| compound | symmetry | case | method | remark | E_surf [J/m2] |
|---|---|---|---|---|---|
| (011)-oriented GaLaTe2 surface | P21/m, monoclinic | - | DFT (r2SCAN) | - | 0.39 |
| (11-21)-oriented Zn3Ag2Ba surface | P6/mmm, hexagonal | - | DFT (r2SCAN) | - | 0.66 |
| (001)-oriented Ti2SrAs2O surface | P4/mmm, tetragonal | - | DFT-PBEsol | - | 0.61 |
| chalcopyrite ZnSnP2 | I-42d | (112) surface | DFT (r2SCAN) | may be polar | 1.01 |
| (01-12)-oriented HfZnO3 surface | R-3c, rhombohedral | - | DFT (r2SCAN) | - | 1.33 |
| (101)-oriented thiogallate-type Al2CdS4 surface | - | - | r2SCAN+rVV10 | may be polar | 0.75 |
| (10-3)-oriented SnTe3 surface | P21/m, monoclinic | - | r2SCAN+rVV10 | - | 0.33 |
| (10-1)-oriented In5Rh2 surface | C2/m, monoclinic | - | r2SCAN+rVV10 | - | 1.09 |
| (311)-oriented ZnSc2Si2 surface | C2/m, monoclinic | - | DFT (r2SCAN) | - | 1.36 |
| stillwellite (CeSiBO5) | P31, trigonal | (10-10) surface | DFT (r2SCAN) | - | 1.10 |
| (310)-oriented TaTi4N4 surface | I4/m, tetragonal | - | DFT (r2SCAN) | - | 1.79 |
| matlockite (PbClF) | P4/nmm | (001) surface | r2SCAN+rVV10 | - | 0.28 |